Computed values

PBEsol predicts that a (010) slab of rammelsbergite (As₂Ni) (thickness t = 8.6 Å) has a mean distance to the closest neighbouring atom of 2.303 Å, a slab thickness between the outermost nuclei of 7.268 Å and a minimum nearest-neighbour distance of 2.265 Å.
PBE predicts that the (11-20) surface of AgSnTeSe [R3m] (6.3 Å film) has a mean distance to the closest neighbouring atom of 2.757 Å, a slab thickness between the outermost nuclei of 4.300 Å and a minimum nearest-neighbour distance of 2.672 Å.
LDA gives a (010) slab of AlAs₂In₂P [Cm] (thickness t = 4.1 Å) a mean distance to the closest neighbouring atom of 2.403 Å, a slab thickness between the outermost nuclei of 2.767 Å and a minimum nearest-neighbour distance of 2.317 Å.
PBE gives the (100) surface of CaBe2Ge2 [P4/nmm] (6.0 Å film) a mean distance to the closest neighbouring atom of 2.490 Å, a slab thickness between the outermost nuclei of 4.416 Å and a minimum nearest-neighbour distance of 2.319 Å.
rev-vdW-DF2 predicts that a 2D form of GeSb₂Se₄ [R3m] (1L) has a mean distance to the closest neighbouring atom of 2.784 Å, a height difference Δz between the highest and lowest atoms of 10.53 Å and an a-axis lattice constant of 3.992 Å.
PBE gives a (010) slab of AuCoSi₂ [Pmc2₁] (thickness t = 6.0 Å) a mean distance to the closest neighbouring atom of 2.330 Å, a slab thickness between the outermost nuclei of 4.727 Å and a minimum nearest-neighbour distance of 2.261 Å.
PBEsol gives a (010)-cut slab of SiTi (thickness ≈ 8 Å, Hf substituted for the outermost Ti) a mean distance to the closest neighbouring atom of 2.624 Å, a height difference Δz between the highest and lowest atoms of 6.765 Å and a nearest-neighbour separation between a substitutional atom and the host film of 2.631 Å.
PBE predicts that a (010) slab of CHf₂N₂Ti [Imm2] (thickness t = 11.3 Å) has a mean distance to the closest neighbouring atom of 2.178 Å, a slab thickness between the outermost nuclei of 9.083 Å and a minimum nearest-neighbour distance of 2.094 Å.